DFT results

triclinic Ca2O7V2 (No. 2) by r2SCAN+U -> elastic shear modulus 25 GPa, Young's modulus E 65 GPa
Cu2TiO4 (I41/a) by r2SCAN+U -> elastic shear modulus 72 GPa, Young's modulus E 194 GPa
CuV3O8 (P-1) by r²SCAN -> elastic shear modulus 38 GPa, Young's modulus E 94 GPa
orthorhombic Hf2N7Sc5 (No. 71) by PBEsol -> elastic shear modulus 182 GPa, Young's modulus E 434 GPa
cubic C4Hf12Mg3N12Y (No. 229) by r²SCAN -> elastic shear modulus 192 GPa, Young's modulus E 457 GPa
rhombohedral BCoO3 (No. 167) by r2SCAN+U+rVV10 -> elastic shear modulus 164 GPa, Young's modulus E 404 GPa
Cd2SbAs (Pca21) by r2SCAN+rVV10 -> elastic shear modulus 23 GPa, Young's modulus E 62 GPa
hexagonal B2Be3IrLa3 (No. 189) by r²SCAN -> elastic shear modulus 40 GPa, Young's modulus E 104 GPa
triclinic CuO3Ti (No. 2) by r²SCAN -> elastic shear modulus 64 GPa, Young's modulus E 165 GPa
Nb8AuIn (Cmmm) by r²SCAN -> elastic shear modulus 30 GPa, Young's modulus E 86 GPa
BeCd2ZnAs8 (P-1) by r2SCAN+rVV10 -> elastic shear modulus 28 GPa, Young's modulus E 73 GPa
orthorhombic RuSi2 (No. 64) by r²SCAN -> elastic shear modulus 123 GPa, Young's modulus E 306 GPa
Mg8TiSn7N16 (P1) by r²SCAN -> elastic shear modulus 66 GPa, Young's modulus E 170 GPa
rhombohedral CuS3TmZn (No. 160) by r2SCAN+rVV10 -> elastic shear modulus 38 GPa, Young's modulus E 100 GPa
AlCrP2O2N4 (P21/m) by r²SCAN -> elastic shear modulus 168 GPa, Young's modulus E 410 GPa
monoclinic Cu2Nb3O11Ta (No. 15) by r2SCAN+U -> elastic shear modulus 56.9 GPa, Young's modulus E 154 GPa